DFT results

* monoclinic BiAuF<sub>8</sub> in P2<sub>1</sub>/m: r2SCAN + spin-orbit coupling energy separation of the spin-split valence bands 0.00 meV, α (VB spin splitting) 0.00 eV Å, conduction-electron spin splitting 0.00 meV, conduction-band spin-splitting coefficient α 0.00 eV Å
* monoclinic IrSbBr<sub>6</sub> in C2: r2SCAN + spin-orbit coupling energy separation of the spin-split valence bands 320 meV, conduction-electron spin splitting 23 meV, conduction-band spin-splitting coefficient α 0.13 eV Å
* Ge2ClF4 in P1: r2SCAN + spin-orbit coupling energy separation of the spin-split valence bands 3 meV, conduction-electron spin splitting 7 meV, conduction-band spin-splitting coefficient α 0.11 eV Å
* trigonal Cs<sub>2</sub>SeO<sub>3</sub> in P-3m1: r2SCAN + spin-orbit coupling energy separation of the spin-split valence bands 0.00 meV, α (VB spin splitting) 0.00 eV Å, conduction-electron spin splitting 0.00 meV, conduction-band spin-splitting coefficient α 0.00 eV Å
* orthorhombic C<sub>9</sub>H<sub>8</sub>N<sub>2</sub>O<sub>7</sub> in Fdd2: r2SCAN + spin-orbit coupling energy separation of the spin-split valence bands 0.00 meV, conduction-electron spin splitting 0.00 meV
* K3La3PtO8 in R-3m: r2SCAN + spin-orbit coupling energy separation of the spin-split valence bands 0.00 meV, α (VB spin splitting) 0.00 eV Å, conduction-electron spin splitting 0.00 meV, conduction-band spin-splitting coefficient α 0.00 eV Å
* Ag2BeSnS4 in I-42m: r2SCAN + spin-orbit coupling energy separation of the spin-split valence bands 0.00 meV, conduction-electron spin splitting 0.00 meV, conduction-band spin-splitting coefficient α 0.16 eV Å
* GaI2 in C2/m: r2SCAN + spin-orbit coupling energy separation of the spin-split valence bands 0.00 meV, α (VB spin splitting) 0.00 eV Å, conduction-electron spin splitting 0.00 meV, conduction-band spin-splitting coefficient α 0.00 eV Å
* triclinic Sr<sub>14</sub>Nb<sub>6</sub>O<sub>29</sub> in P1: r2SCAN + spin-orbit coupling energy separation of the spin-split valence bands 0.00 meV, conduction-electron spin splitting 0.00 meV
* rhombohedral AcSb<sub>5</sub>O<sub>12</sub> in R-3m: r2SCAN + spin-orbit coupling energy separation of the spin-split valence bands 0.00 meV, α (VB spin splitting) 0.00 eV Å, conduction-electron spin splitting 0.00 meV, conduction-band spin-splitting coefficient α 0.00 eV Å
* Zn2ICl3 in Pmm2: r2SCAN + spin-orbit coupling energy separation of the spin-split valence bands 0.00 meV, α (VB spin splitting) 0.07 eV Å, conduction-electron spin splitting 0.00 meV, conduction-band spin-splitting coefficient α 0.09 eV Å
* triclinic C<sub>14</sub>H<sub>14</sub>N<sub>2</sub>O<sub>4</sub> in P-1: r2SCAN + spin-orbit coupling energy separation of the spin-split valence bands 0.00 meV, α (VB spin splitting) 0.00 eV Å, conduction-electron spin splitting 0.00 meV, conduction-band spin-splitting coefficient α 0.00 eV Å